{"formula": "Al5As7Ga3Sb", "sg": "Cm, No. 8", "case": "neutral aluminum antisite on the arsenic site (Al_As) (site 6 of 7), 32 atoms per supercell, pure elements as reference", "xc": "r²SCAN", "E_form [eV]": 3.94}
{"formula": "As3GePd4Sr2", "sg": "P-4m2, No. 115", "case": "neutral arsenic monovacancy (V_As) (4-fold site), 30 atoms per supercell, pure elements as reference", "xc": "PBEsol", "remark": "doubtful: it relaxed to a cell whose proportions differ from the given one's by over 8%", "E_form [eV]": 1.57}
{"formula": "GaAl4As2Sb3", "sg": "I-4m2", "case": "(100) surface, 6.3 Å film", "xc": "PET-OMat-S+D3(BJ) (machine-learned potential)", "surface energy σ [J m-2]": 0.79}
{"formula": "SeTe3Zr2", "sg": "Pm, No. 6", "case": "2D sheet, N = 2 layers", "xc": "r²SCAN+D3(BJ)", "mean nearest-neighbour (NN) spacing [Å]": 2.794, "thickness excluding van der Waals radii [Å]": 10.30, "average interlayer distance d [Å]": 6.685}